Q: What does GGA-PBE give for O2W (P3_221) (at 9 GPa)?
A: The calculated Eg is 0.00 eV.

Task: estimate the WC result for Bi3Ga5P2 (Imm2).
Answer: calculated Eg 0.00 eV

Q: What does LDA give for Sn2Te6Ti (P-3m1)?
A: The calculated Eg is 0.00 eV.

Q: What does r²SCAN give for ordered MgGa0.5Al1.5O4 (C2/m) ((100) biaxial strain, ε = -2.4%)?
A: The calculated Eg is 4.74 eV.